{"formula": "methylated amorphous SiO2 with 2.8 Si-CH3/nm² and 1.4 OH/nm² (model of SiOCH)", "case": "reaction O-H* + Ru(dmbd)(CO)3 → O-Ru(CO)3(dmbd·H)* (Ru(dmbd)(CO)3 = tricarbonyl(2,3-dimethylbutadiene)ruthenium), 1.45 nm² supercell", "xc": "ωB97M-V//r2SCAN+rVV10", "remark": "r2SCAN+rVV10 missed its lab check on barriers; a lower path may exist; one patch of a glass that a learned potential made; the slab may have a lower form", "energy barrier with respect to the adsorbed state [eV]": 1.23, "apparent barrier (transition state vs. separated reactants) [eV]": 0.50}
{"formula": "amorphous SiBCN with 8% H (modelled as Si28B24N54C8H10)", "case": "reaction Si-N + H2O → Si-OH + H-N of one molecule with one Si-N bond, mean over 3 typical bonds", "xc": "rev-vdW-DF2 on r2SCAN+rVV10 geometries", "remark": "barely checked against measurements; the glass is a bond-switching model; this glass's gap and easiest reactions may be those of defects; probably about 0.2 eV too low, to judge by coupled cluster on molecules; many such bonds gave no path; at some sites the attacked bond doesn't fully break; at some sites it includes the molecule's move from another atom, where it may react more easily", "barrier height from the molecule's lowest-energy configuration adjacent to the bond [eV]": 1.46}
{"formula": "Si(111), with one F on each top Si atom", "case": "etch step (*Si)3Si• + CHF3(g) → (*Si)3SiF + CHF2(g) (the dangling bond taking F from CHF3), 1.15 nm² cell", "xc": "HSE06-D3(BJ)//r2SCAN+rVV10 with a ωB97M-V cluster correction", "remark": "r2SCAN+rVV10 missed its lab check on barriers; semilocal DFT tends to lower or remove radicals' barriers", "reaction barrier with respect to the adsorbed reactant [eV]": 1.27, "energy of the transition state relative to the isolated reactants [eV]": 1.10, "Ea,reverse relative to an intermediate [eV]": 1.43, "overall activation barrier including product desorption (maximum energy increase from any state to a subsequent one) [eV]": 1.27}
{"formula": "bare Ru(0001) surface", "case": "reaction C5H14NSi* + H2O → SiMe3(NMe2) + OH* at a full inhibitor layer of (dimethylamino)trimethylsilane (bound by SiMe3(NMe2) → SiC5H14N* + ½ H2; 1.9 per nm²), 1.57 nm² supercell", "xc": "RPBE//r2SCAN+rVV10", "remark": "r2SCAN+rVV10 missed its lab check on layers' densities and losses", "energy barrier with respect to the adsorbed state [eV]": 0.97, "apparent barrier (transition state vs. separated reactants) [eV]": 1.21, "E(adsorbed products) − E(separated reactants) [eV]": 0.22, "reaction energy from the separated reactants to the separated products [eV]": -0.86, "annealed-surface reaction energy, separated reactants to separated products [eV]": -0.93, "by-product desorption energy [eV]": -1.08}
{"formula": "otherwise clean adatom-terminated Si(111)(2×2)", "case": "reaction Cl* + H* → HCl(g) (recombinative desorption) at an adatom and the nearest rest atom (Ge-Cl and Ge-H), 1.54 nm² surface cell", "xc": "r2SCAN+rVV10", "remark": "this method missed its lab check on barriers", "forward reaction barrier, Ea,fwd [eV]": 1.73, "energy barrier of the reverse surface reaction, from adsorbed products [eV]": 0.07}
{"formula": "InF3(01-12) facet", "case": "ligand transfer F* + AlCl(CH3)2 → CH3* + AlFCl(CH3), which hands CH3 to a top In atom (originally bonded to 6 F), 1.17 nm² surface cell", "xc": "ωB97M-V//r2SCAN+rVV10", "remark": "r2SCAN+rVV10 missed its lab check on barriers", "reaction barrier with respect to the adsorbed reactant [eV]": 0.37, "energy of the transition state relative to the isolated reactants [eV]": -1.76, "transition-state energy relative to the adsorbed products [eV]": 0.31, "overall activation barrier including product desorption (maximum energy increase from any state to a subsequent one) [eV]": 1.78}
{"formula": "bare WC(0001), ending in W", "case": "reaction SiMe3(NMe2) → SiMe3* + NMe2* (SiMe3(NMe2) = (dimethylamino)trimethylsilane), 0.88 nm² supercell", "xc": "r2SCAN+rVV10", "remark": "this method missed its lab check on barriers; a higher saddle may lie on the way; a lower, reacted state exists; an unconfirmed saddle", "energy barrier with respect to the adsorbed state [eV]": 0.58}
{"formula": "H/Ge(001)-(2×1), H-covered everywhere but the reaction site", "case": "reaction SbH3(g) → SbH2* + H* (dissociative adsorption) at the two atoms of one dimer (bare Ge and bare Ge), 2.56 nm² surface cell", "xc": "rev-vdW-DF2//r2SCAN+rVV10", "remark": "r2SCAN+rVV10 missed its lab check on barriers", "activation energy with respect to the adsorbed reactant [eV]": 0.45, "apparent activation energy (TS relative to the separated reactants) [eV]": -0.17, "barrier for the reverse reaction [eV]": 1.56}
{"formula": "surface-fluorinated α-Al2O3(0001), 15.3 F nm⁻²", "case": "ligand transfer F* + SiHCl(CH3)2 → H* + SiFCl(CH3)2, which hands H to a top Al atom (originally bonded to 3 O and 3 F), 1.37 nm² surface cell", "xc": "HSE06-D3(BJ)//r2SCAN+rVV10", "remark": "r2SCAN+rVV10 missed its lab check on barriers", "reaction barrier with respect to the adsorbed reactant [eV]": 2.97, "energy of the transition state relative to the isolated reactants [eV]": 2.58, "transition-state energy relative to the adsorbed products [eV]": 2.37, "overall activation barrier including product desorption (maximum energy increase from any state to a subsequent one) [eV]": 2.97}
{"formula": "β-Si3N4(0001) with 6.0 OH and 6.0 NH per nm²", "case": "etch step (*N)2(*NH)SiF + HF(g) + H2O(g) → (*N)(*NH)SiF2 + *NH + H2O(g) (HF breaking the Si-N back bond (to *N), with H2O as the proton's relay), 1.50 nm² cell", "xc": "ωB97M-V//r2SCAN+rVV10", "remark": "r2SCAN+rVV10 missed its lab check on barriers; the surface is metastable, as it has a lower form", "reaction barrier with respect to the adsorbed reactant [eV]": 1.36, "energy of the transition state relative to the isolated reactants [eV]": 0.29, "transition-state energy relative to the adsorbed products [eV]": 0.86}
{"formula": "hydroxylated monoclinic HfO2(001), with 7.6 bridging OH per nm²", "case": "reaction O-H* + InMe3 → O-InMe2* + CH4 (first ligand exchange), 1.06 nm² cell", "xc": "rev-vdW-DF2//r2SCAN+rVV10", "remark": "r2SCAN+rVV10 missed its lab check on barriers", "ΔE‡ relative to the adsorbed reactants [eV]": 0.49, "ΔE‡ relative to separated reactants [eV]": -0.47, "reverse energy barrier from the product state before desorption [eV]": 1.67, "overall Ea (max. rise from any state to a later state, incl. desorption) [eV]": 0.49}
{"formula": "otherwise H-terminated 4H-SiC(11-20)", "case": "reaction C2H2(g) → C2H2* (addition to dangling bonds; one C atom bonds to the bare site) at a bare Si atom, neighbouring C atom carrying H, lateral cell area 1.07 nm²", "xc": "HSE06-D3(BJ)//r2SCAN+rVV10", "remark": "r2SCAN+rVV10 missed its lab check on barriers; the saddle covers only part of the step; the saddle may be that of another motion", "activation energy relative to the initial point of the path [eV]": 0.06, "apparent activation energy (TS relative to the separated reactants) [eV]": -0.16}
{"formula": "6-coordinate surface site on α-AlF3(01-12)", "case": "ligand transfer F* + Zn(CH3)2 → CH3* + ZnF(CH3), which hands CH3 to a top Al atom (originally bonded to 6 F), 1.92 nm² surface cell", "xc": "r2SCAN+rVV10", "remark": "this method missed its lab check on barriers; a higher saddle may lie on the way; a lower path may exist; the barrier may be largely the molecule's release from another site; the saddle may be that of another motion", "reaction barrier with respect to the adsorbed reactant [eV]": 2.17, "energy of the transition state relative to the isolated reactants [eV]": 1.00, "transition-state energy relative to the adsorbed products [eV]": 0.66, "overall activation barrier including product desorption (maximum energy increase from any state to a subsequent one) [eV]": 2.17}
{"formula": "Mo(110) with 0.9 F per nm² on its terrace", "case": "etch step *MoF3 + *F → MoF4(g) (the Mo is an adatom, and takes F from the terrace), 1.12 nm² cell", "xc": "r2SCAN+rVV10", "remark": "not checked against measurements; a structure isn't fully relaxed; the path was followed in a higher electronic state", "ΔE‡ [eV]": 0.47, "transition-state energy relative to the adsorbed products [eV]": 0.45}
{"formula": "H-covered InN(0001)", "case": "reaction GaH(g) + H* → GaH2* (insertion in a surface bond) at a surface In atom, H on three top atoms in four, 1.30 nm² cell", "xc": "HSE06-D3(BJ)//r2SCAN+rVV10", "remark": "not checked against measurements", "activation energy with respect to the adsorbed reactant [eV]": 1.08, "apparent activation energy (TS relative to the separated reactants) [eV]": -1.49, "overall barrier height, largest energy difference between any state and a later, higher one [eV]": 1.08}
{"formula": "pseudomorphic Si0.25Ge0.75(001)-2×1 on the Si lattice (−3.0% strain), with co-adsorbed H on sites surrounding the reaction site", "case": "reaction Si2H6(g) → SiH3* + SiH3* (dissociative adsorption) at the two atoms of one dimer (bare Si and bare Si), 2.36 nm² surface cell", "xc": "HSE06-D3(BJ)//r2SCAN+rVV10", "remark": "r2SCAN+rVV10 missed its lab check on barriers; one random arrangement of the alloy", "activation energy with respect to the adsorbed reactant [eV]": 0.37, "apparent activation energy (TS relative to the separated reactants) [eV]": -0.30, "barrier for the reverse reaction [eV]": 2.53, "overall barrier height, largest energy difference between any state and a later, higher one [eV]": 0.37}
{"formula": "clean Ge(001)-(2×1) surface", "case": "reaction Sb (second layer) + Ge (top layer) → Sb (top layer) + Ge (second layer) (direct exchange between the top two layers; the two bonded atoms swap places directly, with no adatom or vacancy to help), 2.56 nm² surface cell", "xc": "RPBE//r2SCAN+rVV10", "remark": "not checked against measurements; a bare dimer is flat rather than buckled in some state; the reference surface relaxed to a lower form", "forward reaction barrier, Ea,fwd [eV]": 0.79, "barrier for the reverse reaction [eV]": 1.30, "overall barrier height, largest energy difference between any state and a later, higher one [eV]": 1.01}
{"formula": "O-terminated TiN(111) with 1 ML O on the sites of the next N layer and H on 1/3 of the O atoms", "case": "reaction O-H* + SiMe3(NMe2) → O-SiMe3* + HNMe2 (SiMe3(NMe2) = (dimethylamino)trimethylsilane), 0.93 nm² supercell", "xc": "rev-vdW-DF2//r2SCAN+rVV10", "remark": "r2SCAN+rVV10 missed its lab check on barriers; a higher saddle may lie on the way", "energy barrier with respect to the adsorbed state [eV]": 1.45, "apparent barrier (transition state vs. separated reactants) [eV]": 0.33}
{"formula": "H-terminated GaN(0001) apart from the reaction site", "case": "reaction NH2* + H* → NH3(g) (recombinative desorption) at two neighbouring top atoms (Ga-NH2 and Ga-H), 0.75 ML H coverage, 1.05 nm² surface cell", "xc": "r2SCAN+rVV10", "remark": "this method missed its lab check on barriers; the surface rearranged as it relaxed", "forward reaction barrier, Ea,fwd [eV]": 1.62, "energy barrier of the reverse surface reaction, from adsorbed products [eV]": 0.45, "effective energy barrier including the desorption step (largest climb from any state to any later state) [eV]": 2.86}
{"formula": "AlN(10-10), with one F on each top Al and one H on each top N", "case": "etch step *AlF + *NH + HF(g) + HF(g) → *AlF-F + *NH-H + HF(g) (HF splitting its H-F bond over AlF and NH, with a second HF as the proton's relay), 0.93 nm² cell", "xc": "r2SCAN+rVV10", "remark": "not checked against measurements", "reaction barrier measured from the adsorbed initial state [eV]": 2.04, "E(TS) − E(separated reactants) [eV]": 0.93, "backward activation energy Ea,b (adsorbed products as reference) [eV]": 0.39}
{"formula": "a-InGaZnO4 with 6.9 OH/nm²", "case": "reaction O-H* + O-MoO2Cl* → (O)2MoO2* + HCl (later ligand exchange; following O-H* + MoO2Cl2 → O-MoO2Cl* + HCl; the grafted Mo is bonded to one O and one OH of the surface), 1.16 nm² surface cell", "xc": "ωB97M-V//r2SCAN+rVV10", "remark": "r2SCAN+rVV10 missed its lab check on barriers; one patch of a glass that a learned potential made", "forward reaction barrier, Ea,fwd [eV]": 0.76, "energy barrier of the reverse surface reaction, from adsorbed products [eV]": 0.19, "effective energy barrier including the desorption step (largest climb from any state to any later state) [eV]": 0.99}
{"formula": "bare NiAl(110) slab", "case": "reaction MoO2Cl2 → MoOCl2* + O*, 0.92 nm² supercell", "xc": "rev-vdW-DF2//r2SCAN+rVV10", "remark": "r2SCAN+rVV10 missed its lab check on barriers; a structure isn't fully relaxed; other bonds change too", "energy barrier with respect to the adsorbed state [eV]": 0.74}
{"formula": "hydroxylated bixbyite In2O3(111), with 3.4 bridging OH per nm²", "case": "reaction O-H* + InMe3 → O-InMe2* + CH4 (first ligand exchange), 1.78 nm² cell", "xc": "rev-vdW-DF2//r2SCAN+rVV10", "remark": "r2SCAN+rVV10 missed its lab check on barriers", "activation energy with respect to the adsorbed reactant [eV]": 0.59, "apparent activation energy (TS relative to the separated reactants) [eV]": -0.59, "barrier for the back reaction out of an intermediate [eV]": 1.26, "effective energy barrier including the desorption step (largest climb from any state to any later state) [eV]": 0.65}